crystal	space group	system	theory	result
cubic IrCoTi₂	Fm3̄m, no. 225	-	r²SCAN	magnetic moment per atom 0.42 Bohr magnetons per atom
tetragonal Bi₄RuI₂	I4/m, no. 87	-	HSE06	computed smallest direct gap 1.11 eV
rhombohedral Pt₂ThLu₂	R3̄, no. 148	-	r²SCAN	D_calc 13.54 g/cm3; energy above the lowest-energy combination of other phases 87 meV/atom; cohesive energy (E_coh) 6.26 eV per atom; total DOS at the Fermi energy 0.95 per eV per atom
tetragonal ZrLu₂SbO₄	P4/mmm, no. 123	-	r²SCAN	average volume per atom 15.8 A^3/atom
trigonal MgBa₂I₆	P3̄, no. 147	-	vdW-DF-cx	average volume per atom 37.4 A^3/atom
tau-manganese aluminum	P4/mmm, no. 123	-	PBE	average volume per atom 13.2 A^3/atom
hexagonal BiCo₂Te	P6̄m2, no. 187	-	r²SCAN	energy above the lowest-energy combination of other phases 215 meV/atom; total DOS at the Fermi energy 0.50 per eV per atom
tetragonal SnNi₂Zr₂	P4/mbm, no. 127	-	r²SCAN	bulk elastic modulus 146 GPa
orthorhombic CrNiKF₆	Imma, no. 74	-	r²SCAN	average volume per atom 14.5 A^3/atom
rhombohedral IrFe₂Ba₃O₉	R3m, no. 160	-	r²SCAN	average volume per atom 13.6 A^3/atom
tetragonal ThCs₂F₆	I4/mmm, no. 139	-	HSE06	computed smallest direct gap 7.50 eV; D_calc 3.35 g/cm3
α-iron(III) oxyhydroxide	-	transition: Néel	r2SCAN+U fit to orders, mean field	Néel temperature in the mean-field approximation from a fit to the energies of magnetic configurations 594 K
monoclinic FeAgCl₆	P2/m, no. 10	-	r2SCAN+rVV10	magnetic moment per atom 0.00 Bohr magnetons per atom
rhombohedral Li₆NCl₃	R3m, no. 160	-	r2SCANh	computed energy gap 2.36 eV
arsenopyrite-type FeSbS	-	-	r²SCAN	formation energy per atom -0.25 eV per atom
cubic ordered Hf₀.₇₅Ti₀.₂₅O₂	P4̄3m, no. 215	-	r2SCANh	computed smallest direct gap 4.96 eV; D_calc 9.24 g/cm3; energy above the lowest-energy combination of other phases 34 meV/atom